We ran DD-RSH-CAM on a Pd dopant on an As site (Pd(As)) in α-As2Se3 (site 4e (3 × Se, mean bond length 2.42 Å)) and found that its d_min(Pd–Se), q = -2 is 2.48 Å, its palladium displacement from the lattice site in the -2 charge state is 0.23 Å, its d_min(Pd–Se), q = -3 is 2.40 Å and its palladium displacement from the lattice site in the -3 charge state is 1.19 Å.

We ran DD-RSH-CAM on Pd at an interstitial site (Pd(i)) in gamma-InSe (R3m) and found that its d_min(Pd–Se), q = +1 is 2.64 Å.